Computed values

r²SCAN predicts that a Zn atom (neighbours O at 1.93, 2.06, 2.07, 2.17 and 2.22 Å; nearest metal Zn at 2.66 Å) in InGaZnO$_4$ in the amorphous phase (defect-free, quenched sample 8) (remark: not checked against measurements; a learned potential made the glass) has an initial-state chemical shift of the Zn 1s binding energy from its mean in the defect-free film of -0.02 eV.